Calculated properties

At the DFT (PBEsol) level, the (11-20) face of tantalum molybdenum nitride (TaMoN2) (space group #156) (6.1 Å thick) shows a mean distance to the nearest neighbour of 1.954 Å, a distance between the film's outermost nuclei of 4.995 Å and a shortest distance between two atoms of 1.911 Å. At the DFT (PBE) level, the (010) face of cadmium mercury zinc telluride (CdHgZnTe3) (space group #44) (9.2 Å thick) shows a mean distance to the nearest neighbour of 2.734 Å, a distance between the film's outermost nuclei of 7.408 Å and a shortest distance between two atoms of 2.624 Å. At the DFT (PBE) level, the (11-20) face of IrCuAl4 intermetallic (space group #166) (6.2 Å thick) shows a mean distance to the nearest neighbour of 2.478 Å, a distance between the film's outermost nuclei of 4.108 Å and a shortest distance between two atoms of 2.461 Å. At the DFT (PBE) level, the (110) face of Ta2MoCo intermetallic (space group #225) (6.7 Å thick) shows a mean distance to the nearest neighbour of 2.652 Å, a distance between the film's outermost nuclei of 4.398 Å and a shortest distance between two atoms of 2.591 Å. At the DFT (PBEsol) level, a (010)-oriented lambda-lanthanum orthoborate surface (10.2 Å thick) shows a mean distance to the nearest neighbour of 1.571 Å, a distance between the film's outermost nuclei of 9.714 Å and a shortest distance between two atoms of 1.341 Å. According to DFT (PBEsol), the (010) surface of RuVO4 (space group P21/c) (7.2 Å film) has a mean distance to the nearest neighbour of 1.839 Å, a distance between the film's outermost nuclei of 6.443 Å and a shortest distance between two atoms of 1.692 Å. At the DFT-LDA level, the (11-20) face of scandium zinc aluminum oxide (ScZnAlO4) (space group #160) (6.4 Å thick) shows a mean distance to the nearest neighbour of 1.867 Å, a distance between the film's outermost nuclei of 5.105 Å and a shortest distance between two atoms of 1.758 Å. According to DFT (PBE), a (0001) film of Ti (titanium) (~9 Å thick, outermost Ti replaced by Nb) has a mean distance to the nearest neighbour of 2.909 Å, a height between the outermost atoms of 7.117 Å and a distance from a replaced site to the nearest atom of the rest of the film of 2.927 Å. According to rev-vdW-DF2, a sheet of Sb2Se2Te (space group #160) (thickness of 3 layers) has a mean distance to the nearest neighbour of 2.930 Å, a height between the outermost atoms of 26.48 Å and a mean spacing of the layers of 9.744 Å. According to DFT (PBEsol), the (100) surface of tetragonal LaC2 (space group I4/mmm) (7.8 Å film) has a mean distance to the nearest neighbour of 1.738 Å, a distance between the film's outermost nuclei of 5.888 Å and a shortest distance between two atoms of 1.280 Å. According to DFT (PBEsol), a (010)-oriented ordered Ta0.5Nb0.5As0.5P0.5 surface (space group #44) (10.2 Å thick) has a mean distance to the nearest neighbour of 2.512 Å, a distance between the film's outermost nuclei of 8.829 Å and a shortest distance between two atoms of 2.456 Å. At the DFT (PBEsol) level, the (100) face of lanthanum iron silicide (LaFeSi) (space group #129) (12.1 Å thick) (remark: doubtful) shows a mean distance to the nearest neighbour of 2.458 Å, a distance between the film's outermost nuclei of 10.68 Å and a shortest distance between two atoms of 2.251 Å. At the DFT (PBEsol) level, a (100)-oriented ordered GaP0.4As0.4Sb0.2 surface (space group #119) (8.0 Å thick) shows a mean distance to the nearest neighbour of 2.408 Å, a distance between the film's outermost nuclei of 6.892 Å and a shortest distance between two atoms of 2.325 Å. At the DFT (PBEsol) level, the (010) face of Ag2CuSn intermetallic (space group #11) (4.6 Å thick) shows a mean distance to the nearest neighbour of 2.704 Å, a distance between the film's outermost nuclei of 2.446 Å and a shortest distance between two atoms of 2.606 Å. At the DFT (PBEsol) level, the (11-20) face of cadmium mercury sulfide (CdHg2S3) (space group #156) (8.3 Å thick) shows a mean distance to the nearest neighbour of 2.471 Å, a distance between the film's outermost nuclei of 6.685 Å and a shortest distance between two atoms of 2.462 Å. According to DFT (PBEsol), a (11-20)-oriented CuPt-ordered Ga0.5Al0.5As surface (8.0 Å thick) has a mean distance to the nearest neighbour of 2.445 Å, a distance between the film's outermost nuclei of 6.558 Å and a shortest distance between two atoms of 2.431 Å. At the DFT (PBEsol) level, the (100) face of platinum nickel silicide (PtNiSi2) (space group #31) (3.5 Å thick) shows a mean distance to the nearest neighbour of 2.242 Å, a distance between the film's outermost nuclei of 1.805 Å and a shortest distance between two atoms of 2.197 Å. According to DFT (PBE), the (100) face of cadmium zinc telluride (Cd2ZnTe3) (space group #119) (9.1 Å thick) has a mean distance to the nearest neighbour of 2.734 Å, a distance between the film's outermost nuclei of 7.432 Å and a shortest distance between two atoms of 2.628 Å. At the DFT (PBEsol) level, a (11-20)-oriented In3NPAs surface (space group #156) (6.0 Å thick) shows a mean distance to the nearest neighbour of 2.343 Å, a distance between the film's outermost nuclei of 4.898 Å and a shortest distance between two atoms of 2.077 Å. According to DFT-LDA, a (11-20)-oriented ordered Sc0.5Ga0.5N surface (space group #166) (7.7 Å thick) has a mean distance to the nearest neighbour of 2.048 Å, a distance between the film's outermost nuclei of 6.149 Å and a shortest distance between two atoms of 2.026 Å. At the DFT (PBEsol) level, a (010) film of cadmium mercury telluride (CdHg2Te3) (~14 Å thick ({110} of the parent cubic lattice), outermost Te replaced by Se) shows a mean distance to the nearest neighbour of 2.711 Å, a height between the outermost atoms of 11.40 Å and a distance from a replaced site to the nearest atom of the rest of the film of 2.618 Å. At the DFT (PBEsol) level, a (001)-oriented B1 lutetium monosulfide surface (8.0 Å thick) shows a mean distance to the nearest neighbour of 2.572 Å, a distance between the film's outermost nuclei of 5.691 Å and a shortest distance between two atoms of 2.472 Å. According to DFT (PBEsol), a (100)-oriented ordered Ga0.5Al0.5N surface (space group #31) (9.4 Å thick) has a mean distance to the nearest neighbour of 1.861 Å, a distance between the film's outermost nuclei of 7.963 Å and a shortest distance between two atoms of 1.790 Å. According to DFT (PBE), a (100)-oriented MoGeSi surface (space group #107) (8.2 Å thick) has a mean distance to the nearest neighbour of 2.600 Å, a distance between the film's outermost nuclei of 6.693 Å and a shortest distance between two atoms of 2.536 Å. At the r2SCAN+D3(BJ) level, a sheet of ZrSSe (space group #156) (1L) shows a mean distance to the nearest neighbour of 2.608 Å, a height between the outermost atoms of 3.004 Å and a lattice constant a of 3.735 Å. At the DFT (PBE) level, the (0001) face of indium gallium oxide (InGaO3) (space group #148) (9.5 Å thick) shows a mean distance to the nearest neighbour of 2.007 Å, a distance between the film's outermost nuclei of 7.348 Å and a shortest distance between two atoms of 1.931 Å. At the r2SCAN meta-GGA level, a (100)-oriented ordered Ge0.5Si0.5O2 surface (space group #65) (9.1 Å thick) shows a mean distance to the nearest neighbour of 1.766 Å, a distance between the film's outermost nuclei of 8.556 Å and a shortest distance between two atoms of 1.687 Å. At the DFT (PBEsol) level, a (11-20)-oriented ordered Mg0.5Zn0.5S0.5Se0.5 surface (space group #156) (6.0 Å thick) shows a mean distance to the nearest neighbour of 2.353 Å, a distance between the film's outermost nuclei of 4.505 Å and a shortest distance between two atoms of 2.257 Å. At the DFT (PBEsol) level, the (100) face of Fe2As (diiron arsenide) (space group #129) (8.9 Å thick) shows a mean distance to the nearest neighbour of 2.377 Å, a distance between the film's outermost nuclei of 7.915 Å and a shortest distance between two atoms of 2.305 Å. According to DFT (PBEsol), the (100) surface of CaIn (space group I4/mmm) (10.9 Å film) has a mean distance to the nearest neighbour of 3.177 Å, a distance between the film's outermost nuclei of 10.38 Å and a shortest distance between two atoms of 2.950 Å. According to DFT (PBE), a (010)-oriented B27 titanium monosilicide surface (9.1 Å thick) has a mean distance to the nearest neighbour of 2.461 Å, a distance between the film's outermost nuclei of 7.503 Å and a shortest distance between two atoms of 2.382 Å. At the DFT (PBEsol) level, a (001)-oriented beta-antimony(III,V) oxide surface (3.9 Å thick) shows a mean distance to the nearest neighbour of 1.942 Å, a distance between the film's outermost nuclei of 2.437 Å and a shortest distance between two atoms of 1.899 Å.